r²SCAN+rVV10 run on amorphous SiO2 with 4.1 OH/nm², reaction O-H* + Ru(EtCp)2 → O-Ru(EtCp)* + EtCpH (Ru(EtCp)2 = bis(ethylcyclopentadienyl)ruthenium) at a full inhibitor layer of 1,3-diisopropylimidazol-2-ylidene (bound by IiPr + H* → C9H17N2*; 0.7 per nm²), 1.45 nm² cell (remark: one patch of a glass that a learned potential made; the slab has a lower form) finished: QTAIM charge of the reacting O atom at the transition state = -1.46 e, QTAIM charge of the reacting H atom at the transition state = 0.44 e, QTAIM charge of the reacting Ru atom at the transition state = 0.79 e, QTAIM charge of the reacting C atom at the transition state = -0.20 e
transition-state theory on rev-vdW-DF2//r²SCAN+rVV10 run on NH2/H-terminated Si(100)-(2×1) (one of each per dimer, all NH2 on the same side of the dimer row), reaction Si-H* + aniline → Si-NHPh* + H2, 1.18 nm² cell, gas at 10 Pa (remark: this method missed its lab check on sticking probabilities; with estimated vibrations) finished: base-10 logarithm of the unimolecular rate constant from the adsorbed state in s⁻¹ at 250 °C = -5.8
r²SCAN-D4/SMD//B3LYP-D4 run on aqueous cleavage of the Si-O bond of Si(OH)3-OSi(OH)3 (a cluster model of SiO2) by water (helped by NH4⁺), 3 further explicit waters, etchant at 1 mol/L, associative path (remark: this method missed its lab check) finished: free energy of the pre-reaction complex with respect to the isolated reactants at 25 °C = -1.4 kJ mol⁻¹, free-energy difference at 25 °C (first intermediate, an adduct, minus separated reactants) = 52.8 kJ mol⁻¹, Gibbs energy ΔG of the 2nd intermediate (addition complex) relative to the infinitely separated reactants at 25 °C = 66.6 kJ mol⁻¹, free energy of the third activated complex (H transfer) relative to the sum of the individual reactant free energies at 25 °C = 68.8 kJ mol⁻¹, Gibbs free energy of the third intermediate (adduct) relative to the separated reactants at 25 °C = 69.6 kJ mol⁻¹, TS4 Gibbs energy ΔG referenced to the separate reactants at 25 °C (Si–O bond rupture) = 70.7 kJ mol⁻¹
ωB97X-D3(BJ) run on the transition state of the gas-phase reaction HfCpCl3 + Si(OH)(CH3)(OSiH3)2 → Hf(OSi(CH3)(OSiH3)2)Cl3 + CpH, singlet path; second reactant: a molecular model of a silanol beside a methyl; surface modeled: a low-k organosilicate (remark: another of the model's groups binds in the highest saddle, which may lie too low) finished: r(H–C) for the bond being formed = 1.40 Å, Mayer bond index for the forming H-C bond = 0.49
r²SCAN run on amorphous form of InGaZnO4, Ga atom (bonded to 5 O; 3.96 Å from the defect) at an O vacancy (charge +2; the missing O was bonded to 2 In, 1 Ga and 1 Zn; nearest metals Zn at 2.5 Å, In at 2.5 Å, Ga at 2.7 Å, In at 2.8 Å and Zn at 3.1 Å) (remark: not checked against measurements; a learned potential made the glass; without the cell's charged background, about 0.2 eV higher per unit of positive charge; with the core hole its sign may differ) finished: Ga 1s BE shift (initial state only) vs. mean Ga BE of the defect-free film = 0.15 eV, initial-state Ga 1s core-level binding energy shift relative to the same atom in the defect-free structure = 0.01 eV
r²SCAN with HSE06 band edges run on cubic CdS (F-43m, #216), Ta at the Cd position, with the pure elements as reservoirs (remark: an unsure finite-size correction; not checked against measurements) finished: defect formation enthalpy with the Fermi energy at midgap = 0.29 eV, stable charge state q at midgap EF = 3 e
PBEsol (partly with r²SCAN force constants) + T-matrix run on zinc-blende InAs (F-43m), interstitial Cu, charge +1 (remark: not checked against measurements; the defect's scattering is probably a little low; a weak resonance can come from the cell's size; the host's gap nearly or wholly closes in this functional) finished: resonant frequency of phonon–defect scattering = 2.4 THz
HISS + transition-state theory with r²SCAN prefactors run on an O vacancy holding two H in amorphous In-Ga oxide (In:Ga = 1:5), mean over sites (remark: a learned potential made the glass; not checked against measurements) finished: log10 of the lowest-barrier hop rate per second, two H on metals → H2, charge 0, 100 °C = -8.9, log10 of the lowest-barrier hop rate per second, two H on metals → H2, charge 0, 250 °C = -2.5, log10 of the lowest-barrier hop rate per second, two H on metals → H2, charge 0, 400 °C = 1.0
transition-state theory on r²SCAN+rVV10 run on porous organosilicate glass (SiCOH) with two methyl groups to three Si (modelled as Si27C18O45H54), one Cl2 molecule (remark: not checked against measurements; the glass is a bond-switching model; may hold only below about 10^4 Pa; for the intact gas, which may also react with the glass; uncertain by an order of magnitude or more; a real film may be far more permeable; in some cells what the saddle joins is unconfirmed, or one of the path's saddles is unconfirmed, so the barrier may be too low, or the top is approximate, as no saddle converged, or a lower path may be missing, or the barrier is only a lower bound for its path) finished: base-10 logarithm of the dilute-gas permeability P in mol/(m s Pa) at 25 °C, median across 5 cells = -10.5
LAK on r²SCAN geometries run on amorphous oxide with a metal composition of In:Ga:Zn = 2:1:2, Zn atom (bonded to 4 O at 1.95 to 2.07 Å), defect-free, quenched sample 3 (remark: such values missed their lab check; a learned potential made the glass) finished: ⁶⁷Zn NMR quadrupolar coupling parameter C_Q = 26.9 MHz
optB88-vdW//rev-vdW-DF2 run on decomposition of surface-bound MoCl5 to surface-bound MoCl4 and Cl on Mo(110) with 5.3 coadsorbed NH per nm², 1.12 nm² cell (remark: the same calculation in rev-vdW-DF2 missed its lab check on clean surfaces' barriers; the layer rearranges into a higher form than its reference, and a lower one may exist; further bonds break past the saddle) finished: transition-state energy relative to the gas-phase reactant = -5.76 eV
r²SCAN run on cubic Ni3Si (Pm-3m, #221), N bound to the Ni vacancy, N next to 5 Ni finished: minimum N-Ni distance = 1.78 Å, N offset from the closest perfect-lattice Ni position (a vacancy) = 1.60 Å
RPBE//rev-vdW-DF2 run on reaction NO* → N* + O* on Mo/Si-terminated tetragonal MoSi2(110) finished: activation barrier relative to the adsorbed reactant = 0.03 eV
r²SCAN run on missing germanium atom near the interface of pseudomorphic Si0.5Ge0.5 on Si(001), 0.7 Å into the Si0.5Ge0.5 from interface 1, at a site bonded to 1 Ge + 3 Si (remark: one site in one model; a nearby site is lower; a lower state of another sort isn't counted; includes a wider rearrangement of the stack; the same calculation in HSE06 missed its lab check) finished: effective Hubbard correlation energy U of the defect at charge -1 = 0.08 eV
ωB97M-V//ωB97X-D3(BJ) run on the gas-phase dissociative ionization e⁻ + MgCl(OiPr) → Mg(OiPr) + Cl⁺ + 2 e⁻ (remark: not checked against measurements) finished: thermochemical threshold at 0 K = 17.85 eV
RPBE//rev-vdW-DF2 run on the reaction Al(EtCp)Cl* → AlCl* + (EtCp)* on Al/Co-terminated CoAl(110) finished: activation barrier relative to the adsorbed reactant = 0.51 eV
ωB97M-V//ωB97X-D3(BJ) run on gas-phase ion-pair formation e⁻ + Zr(allyl)Cl3 → ZrCl3⁻ + allyl⁺ + e⁻ (remark: not checked against measurements; a ground state's spin is unsure) finished: thermochemical threshold at 0 K = 9.32 eV
PBE0-D3(BJ)//ωB97X-D3(BJ) run on gaseous GeF3I, name: trifluoroiodogermane (remark: not checked against measurements) finished: IE_ad = 10.60 eV, adiabatic electron affinity Eea = 2.13 eV
PBEsol on HSE06 geometries run on GaN, complex formed by B at the Ga position and a Ga vacancy, charge -1, spin 1, about C1 symmetry, nucleus: Ga with 4 N at 1.93 to 2.00 Å, 2.0 Å from the atom with the most spin finished: ⁶⁹Ga quadrupole coupling constant = 13.3 MHz, Voronoi spin population of the atom = -0.002 electrons
HSE06 run on wurtzite AlN with Zn on 25% of the cation sites and Si on 25% of the cation sites, stress-free, one quasi-random Al24Zn12Si12N48 cell, single domain (remark: the same calculation in r2SCAN+rVV10 missed its lab check) finished: 33 component of the piezoelectric strain tensor d = 3.7 pm/V, 31 component of the piezoelectric strain tensor d = -1.7 pm/V, 15 component of the piezoelectric strain tensor d = -2.8 pm/V, effective piezoelectric coefficient d33,f of a clamped film along c = 2.82 pm/V
r²SCAN run on AlN, complex formed by O at the N position and Y at the Al position, in its lowest form at each charge (remark: not checked against measurements) finished: P_min (q = -1, EF at VBM), lowest principal value of the elastic dipole tensor Pij (P > 0 for expansion) = 14.8 eV, intermediate principal value of the elastic dipole tensor (positive = expansive) for charge state -1, Fermi level at the VBM = 27.6 eV, highest elastic dipole principal value for the defect with charge -1, Fermi level at the top of the valence band (expansion positive) = 28.8 eV
rev-vdW-DF2 run on reaction AlH(CH3)2* → AlH(CH3)* + CH3* on Al-terminated γ-TiAl(110) (remark: this method puts whole depositions too far uphill) finished: surface reaction energy ΔE, each adsorbate in its own cell = 0.09 eV
r²SCAN+rVV10//rev-vdW-DF2 run on H2 on H-precovered Ru(0001) (7.9 H/nm²), 1.02 nm² cell (remark: the same calculation in rev-vdW-DF2 missed its lab check on clean surfaces; it may split as it lands) finished: change in adsorption energy relative to the clean surface (positive = weaker binding) = 0.01 eV
PBE0-D3(BJ)/SMD//B3LYP-D4 with no outer waters run on aqueous complexation reaction [RuF(OH)(H2O)4]2+ + HF = [RuF2(H2O)4]2+ + H2O (remark: not checked against measurements, and ωB97M-V/SMD's mean absolute error on binding constants is 8.1 log units) finished: log K at 25 °C = 0.1